Al6AsP2Sb3 (space group Pmm2) / hybrid DFT (HSE06) (remark: doubtful: it includes the strain energy of another functional's geometry) / mixing energy relative to Al<sub>2</sub>AsSb and Al<sub>2</sub>PSb in the Pmm2 structure: 1.998 meV/atom